Simulation summary

formula & system & functional & remark & result \\
\hline
bare Mo(110) & ordered monolayer of the thiol C6H5F9S (R-SH → RS* + ½ H2, R = 1H,1H,2H,2H-perfluorohexyl), 3.58 molecules per nm², 1 per cell & optB88-vdW on rev-vdW-DF2 geometries & this kind of calculation missed its lab check; such changes were mostly too negative; noisy by about 0.05 eV & change in work function on coating 0.13 eV \\
bare (111)-oriented gold surface & ordered monolayer of the carboxylic acid C19H38O2 (R-COOH → RCOO* + ½ H2, R = octadecyl), 4.58 molecules per square nanometre, with 1 in the computational cell & rev-vdW-DF2 & this kind of calculation missed its lab check; such changes were mostly too negative; without the herringbone reconstruction & change in work function on coating -0.88 eV \\
bare (110)-oriented tungsten surface & ordered monolayer of the phosphonic acid C18H39O3P (R-PO(OH)2 → RPO3* + H2, R = octadecyl), 4.72 molecules per square nanometre, with 1 in the computational cell & optB88-vdW on rev-vdW-DF2 geometries & this kind of calculation missed its lab check; such changes were mostly too negative; noisy by about 0.05 eV & change in work function on coating -1.66 eV \\
bare (111)-oriented silver surface & ordered monolayer of the phosphonic acid C10H6F17O3P (R-PO(OH)2 → RPO3H* + ½ H2, R = 1H,1H,2H,2H-perfluorodecyl), 3.47 molecules per square nanometre, with 1 in the computational cell & r²SCAN+rVV10 on rev-vdW-DF2 geometries & this kind of calculation missed its lab check; such changes were mostly too negative & change in work function on coating 1.25 eV \\
uncoated TiN(100) substrate & ordered monolayer of the carboxylic acid C13H26O2 (R-COOH → RCOO* + ½ H2, R = dodecyl), 3.2 molecules per square nanometre, with 2 in the computational cell & rev-vdW-DF2 & this kind of calculation missed its lab check; such changes were mostly too negative & change in work function on coating 0.20 eV \\
clean anatase TiO$_{2}$(101) surface & ordered monolayer of the amine C10H6F17N (R-NH2 → RNH2*, R = 1H,1H,2H,2H-perfluorodecyl), 2.07 molecules per square nanometre, with 2 in the computational cell & optB88-vdW on rev-vdW-DF2 geometries & this kind of calculation missed its lab check; such changes were mostly too negative & change in work function on coating (the step in the vacuum level, with no band bending) -1.22 eV \\
OH-covered (0001) face of α-Al$_{2}$O$_{3}$ bearing 15.3 bridging OH groups per square nanometre & ordered monolayer of the silanetriol C10H7F17O3Si (O-H* + R-Si(OH)3 → O-Si(OH)2R* + H2O, R = 1H,1H,2H,2H-perfluorodecyl), 3.41 molecules per square nanometre, with 2 in the computational cell & rev-vdW-DF2 & this kind of calculation missed its lab check; such changes were mostly too negative; the silanes aren't cross-linked & change in work function on coating (the step in the vacuum level, with no band bending) 1.70 eV \\
bare rutile SnO2(110) & ordered monolayer of the thiol C8H18S (R-SH → RS* + H*, R = octyl, H* on a surface anion), 2.33 molecules per square nanometre, with 1 in the computational cell & r²SCAN+rVV10 on rev-vdW-DF2 geometries & this kind of calculation missed its lab check; sensitive to the slab's thickness; such changes were mostly too negative & change in work function on coating (the step in the vacuum level, with no band bending) -1.34 eV \\
bare (110)-oriented tantalum surface & ordered monolayer of the thiol C10H5F17S (R-SH → RS* + ½ H2, R = 1H,1H,2H,2H-perfluorodecyl), 3.26 molecules per square nanometre, with 1 in the computational cell & rev-vdW-DF2 & this kind of calculation missed its lab check; such changes were mostly too negative & change in work function on coating -0.13 eV \\
bare (001) surface of the monoclinic polymorph of HfO$_{2}$ & ordered monolayer of the sulfonic acid C8H18O3S (R-SO3H → RSO3* + H*, R = octyl, H* on a surface anion), 3.79 molecules per square nanometre, with 1 in the computational cell & optB88-vdW on rev-vdW-DF2 geometries & this kind of calculation missed its lab check; such changes were mostly too negative & change in work function on coating (the step in the vacuum level, with no band bending) -1.29 eV \\
hydroxylated (0001) surface of α-quartz SiO$_{2}$ (geminal silanols, 9.7 OH/nm²) & ordered monolayer of the aminosilane C16H34F3NSi (O-H* + R-SiMe2(NMe2) → O-SiMe2R* + HNMe2, R = 12,12,12-trifluorododecyl), 3.25 molecules per square nanometre, with 2 in the computational cell & rev-vdW-DF2 & this kind of calculation missed its lab check; such changes were mostly too negative & change in work function on coating (the step in the vacuum level, with no band bending) 0.26 eV \\
bare (0001)-oriented cobalt surface & ordered monolayer of the phosphonic acid C12H27O3P (R-PO(OH)2 → RPO3H* + ½ H2, R = dodecyl), 4.76 molecules per square nanometre, with 1 in the computational cell & BEEF-vdW on rev-vdW-DF2 geometries & this kind of calculation missed its lab check; such changes were mostly too negative & change in work function on coating -1.41 eV \\
bare (100)-oriented copper surface & ordered monolayer of the carboxylic acid C7H6O2 (R-COOH → RCOO* + ½ H2, R = phenyl), 4.51 molecules per square nanometre, with 2 in the computational cell & rev-vdW-DF2 & this kind of calculation missed its lab check; such changes were mostly too negative & change in work function on coating -1.40 eV \\
bare (0001)-oriented ruthenium surface & ordered monolayer of the phosphonic acid C12H27O3P (R-PO(OH)2 → RPO3* + H2, R = dodecyl), 3.97 molecules per square nanometre, with 1 in the computational cell & r²SCAN+rVV10 on rev-vdW-DF2 geometries & this kind of calculation missed its lab check; such changes were mostly too negative & change in work function on coating -1.04 eV \\
bare wurtzite ZnO(10-10) & ordered monolayer of the thiol C18H38S (R-SH → RS* + H*, R = octadecyl, H* on a surface anion), 3.98 molecules per nm², 2 per cell & rev-vdW-DF2 & this kind of calculation missed its lab check; such changes were mostly too negative & change in work function on coating (the step in the vacuum level, with no band bending) -0.78 eV \\
Si(111) with every atop Si site capped by one H atom & ordered monolayer of the alkene C20H40 (Si-H* + R-CH=CH2 → Si-CH2CH2R*, R = octadecyl), 5.21 molecules per square nanometre, with 2 in the computational cell & optB88-vdW on rev-vdW-DF2 geometries & this kind of calculation missed its lab check; such changes were mostly too negative & change in work function on coating (the step in the vacuum level, with no band bending) -0.92 eV \\
bare (001) surface of the monoclinic polymorph of WO$_{3}$ & ordered monolayer of the amine C12H27N (R-NH2 → RNH2*, R = dodecyl), 3.69 molecules per square nanometre, with 2 in the computational cell & rev-vdW-DF2 & this kind of calculation missed its lab check; such changes were mostly too negative & change in work function on coating (the step in the vacuum level, with no band bending) -1.99 eV \\
bare Pt(111) & ordered monolayer of the thiol C12H26S (R-SH → RS* + ½ H2, R = dodecyl), 4.28 molecules per nm², 2 per cell & optB88-vdW on rev-vdW-DF2 geometries & this kind of calculation missed its lab check; such changes were mostly too negative; noisy by about 0.05 eV & change in work function on coating -2.17 eV \\
4H-SiC(0001), with one OH on each top Si atom & ordered monolayer of the silanetriol C12H28O3Si (O-H* + R-Si(OH)3 → O-Si(OH)2R* + H2O, R = dodecyl), 4.07 molecules per nm², 1 per cell & rev-vdW-DF2 & this kind of calculation missed its lab check; on the hexagonally stacked one of this polytype's two terraces; such changes were mostly too negative; the silanes aren't cross-linked & change in work function on coating (the step in the vacuum level, with no band bending) 0.38 eV \\
uncoated AlN(10-10) substrate & ordered monolayer of the thiol C18H38S (R-SH → RS* + H*, R = octadecyl, H* on a surface anion), 3.24 molecules per square nanometre, with 1 in the computational cell & optB88-vdW on rev-vdW-DF2 geometries & this kind of calculation missed its lab check; such changes were mostly too negative & change in work function on coating (the step in the vacuum level, with no band bending) -0.91 eV \\